Calculated properties

wurtzite AlN with Zn on 25% of the cation sites and Ta on 12.5% of the cation sites, stress-free, one quasi-random Al30Zn12Ta6N48 cell
functional: r²SCAN+rVV10
remark: this method missed its lab check
ε∞ perpendicular to c: 5.18
electronic dielectric constant along [0001]: 5.59

wurtzite AlN with Sr on 12.5% of the cation sites and Ge on 12.5% of the cation sites, stress-free, one quasi-random Al36Sr6Ge6N48 cell
functional: r2SCAN meta-GGA
remark: the same calculation in r2SCAN+rVV10 missed its lab check
ε∞ perpendicular to c: 4.73
electronic dielectric constant along [0001]: 4.81

wurtzite ZnO with Li on 8.33% of the cation sites and Ga on 8.33% of the cation sites, stress-free, one quasi-random Zn40Li4Ga4O48 cell
functional: r²SCAN+rVV10
remark: this method missed its lab check
ε∞ perpendicular to c: 4.20
electronic dielectric constant along [0001]: 4.26

GaN (wurtzite), Mg content 8.33% and Si content 8.33% of cation sites, (0001)-oriented film at 0% biaxial strain, single Ga40Mg4Si4N48 special quasirandom structure
functional: r²SCAN+rVV10
remark: this method missed its lab check
ε∞ perpendicular to c: 5.21
electronic dielectric constant along [0001]: 5.37